Computed values

LaNi4Ge (Cmmm) was studied in PET-OMat-S (machine-learned potential), where its ΔH<sub>f</sub> equals -0.5 eV per atom.
Within PET-MAD-S 1.6 (machine-learned potential), AgCl<sub>6</sub>CsFrIn (F-43m) is found to have a ΔH<sub>f</sub> of -1.7 eV per atom.
MgZr4Zn (P4/mmm) was studied in SevenNet-l3i5 (machine-learned potential), where its ΔH<sub>f</sub> equals -0.1 eV per atom.
AlBiLiO<sub>6</sub>Sc (R3) was studied in r²SCAN+D3(BJ), where its ΔH<sub>f</sub> equals -2.4 eV per atom.
Ti2GeSi2 (Immm) was studied in r2SCAN meta-GGA, where its ΔH<sub>f</sub> equals -0.5 eV per atom.
C<sub>6</sub>Si<sub>5</sub>Zr (R3) was studied in LAK (remark: doubtful: it includes the strain energy of another functional's geometry), where its ΔH<sub>f</sub> equals -0.2 eV per atom.
Within mBEEF, Ba<sub>2</sub>O<sub>3</sub>Sr (P-3m1) is found to have a ΔH<sub>f</sub> of -2.9 eV per atom.
Within DFT (PBEsol), BeLiO<sub>4</sub>V (I-4) is found to have a ΔH<sub>f</sub> of -2.5 eV per atom.
HfTa2Mo3C6 (P4/mmm) was studied in DFT (PBEsol), where its ΔH<sub>f</sub> equals -0.3 eV per atom.
Within DFT-LDA, GaInSb<sub>3</sub>Tl (Cc) (remark: doubtful: it includes the strain energy of another functional's geometry) is found to have a ΔH<sub>f</sub> of 0.0 eV per atom.
Cd<sub>2</sub>Mg<sub>5</sub>Se<sub>7</sub> (R3m) was studied in MACE-MPA-0+D3(BJ) (machine-learned potential), where its ΔH<sub>f</sub> equals -1.1 eV per atom.
Within r2SCAN meta-GGA, YZr3N4 (Pm-3m) is found to have a ΔH<sub>f</sub> of -2.0 eV per atom.